the gas-phase silylation TS for BCl3 + SiH4 → BCl2SiH3 + HCl (on the singlet potential energy surface) was studied in ωB97X-D3(BJ), where its B-Cl distance (breaking bond) equals 2.19 Å, its B-Cl Mayer bond order (breaking bond) equals 0.60, its H-Si distance (breaking bond) equals 1.94 Å, its H-Si Mayer bond order (breaking bond) equals 0.21, its B-Si distance (forming bond) equals 2.13 Å and its B-Si Mayer bond order (forming bond) equals 0.72.
Within ωB97X-D3(BJ), the product complex of the gas-phase ligand exchange BCl3 + Al(N(CH3)2)3 → BCl2N(CH3)2 + Al(N(CH3)2)2Cl (singlet) is found to have a B-Cl distance (bond that the reaction breaks) of 4.12 Å, a B-Cl Mayer bond order (bond that the reaction breaks) of 0.00, a Al-N distance (bond that the reaction breaks) of 1.95 Å, a Al-N Mayer bond order (bond that the reaction breaks) of 0.65, a B-N distance (bond that the reaction forms) of 1.61 Å and a B-N Mayer bond order (bond that the reaction forms) of 0.84.
Within ωB97X-D3(BJ), the gas-phase conversion of BBr3 to BBr2Cl via protonolysis by HCl with release of HBr is found to have a B-Cl distance (new bond in the first product) of 1.73 Å, a B-Cl Mayer bond order (new bond in the first product) of 1.36, a Hirshfeld charge on the B in the first product of 0.11 e, a H-Br distance (new bond in the second product) of 1.42 Å and a H-Br Mayer bond order (new bond in the second product) of 0.99.
the transition state for gas-phase ligand exchange between BCl3 and BH3 to give BHCl2 and BH2Cl (step 1 of the 2-step singlet mechanism) was studied in ωB97X-D3(BJ), where its B-Cl distance (bond that the reaction forms) equals 2.29 Å and its B-Cl Mayer bond order (bond that the reaction forms) equals 0.35.